DFT results

According to HSE06, Rb₂Te₅ (rubidium telluride) in C2/m has a theoretical electronic band gap of 0.92 eV.
At the optB86b-vdW level, Ir5In in P-62m (on the lattice of Pt5In) shows a DOS near E_F (about ±0.2 eV) of 1.007 states/eV per atom.
At the PET-MAD-S 1.6 (machine-learned potential) level, K3Lu3Se4S2 in C2/m shows a bulk modulus B_0 of 41 GPa.
At the r2SCAN level, IrNiCu in I4mm (on the lattice of CoNiCu) shows an average nearest-neighbour interatomic distance of 2.440 Å and a ⟨d_NN⟩ (Ir site, 12-fold coordination) of 2.515 Å.
According to PBEsol, LuRh₃B₂ (lutetium rhodium boride) in P6/mmm has a ρλ along the c-axis of 5.562 10⁻¹⁶ Ω m².
At the r2SCAN level, Ta₂VN₃ (tantalum vanadium nitride) in P6̄2c shows an average nearest-neighbour interatomic distance of 2.050 Å, a unit cell dimension a of 5.118 Å, a c lattice constant of 5.653 Å and a ⟨d_NN⟩ (V site, 6-fold coordination) of 2.115 Å.
At the r2SCAN level, Sc₃Pd₂Cu intermetallic in P4/mmm shows a density ρ of 6.478 g/cm^3, an average nearest-neighbour interatomic distance of 2.827 Å, a unit cell dimension a of 3.276 Å, a c lattice constant of 9.822 Å and a ⟨d_NN⟩ (Cu site, 14-fold coordination) of 3.012 Å.
At the r2SCAN level, NbNiGe (niobium nickel germanide) in I4/mmm shows a DOS near E_F (about ±0.2 eV) of 0.688 states/eV per atom, a direction-averaged Drude plasma frequency of 3.056 eV, a basal-plane Drude plasma energy ħω_p of 2.677 eV, a Drude ħω_p (c-axis component) of 3.700 eV, a mean ρ_0 × λ over crystal directions of 15.94 10⁻¹⁶ Ω m² and a basal-plane ρλ of 20.20 10⁻¹⁶ Ω m².
At the TM level, Al₃BP₃Sb in P3m1 (at 4 GPa) shows a theoretical electronic band gap of 0.00 eV.
According to WC, Ti3N2 in R-3c has a DOS near E_F (about ±0.2 eV) of 0.428 states/eV per atom.
According to r2SCAN+D3(BJ), W2MoC2Si in Cm has a cell volume per atom of 11.8 Å³/atom.
According to PET-OMAD-S (machine-learned potential), CuInGa4S8 in P-42m (remark: without LO-TO splitting) has a highest-frequency Γ mode without LO–TO splitting of 374 cm^-1.
According to r2SCAN, MgPb₂Sn₂Se₅ (magnesium lead tin selenide) in R3m has a cell volume per atom of 26.9 Å³/atom.
At the PBEsol level, TeP₂O₆F₂ in P3̄ (+0.5% biaxial strain in the (0001) plane) shows a theoretical minimum direct energy gap of 3.824 eV.
At the r2SCAN level, MgSnSeO₆ in P312 shows a cell volume per atom of 11.0 Å³/atom.
According to r2SCAN, Cs2Sr2PAs in P4mm has an enthalpy of formation of -0.96 eV/atom.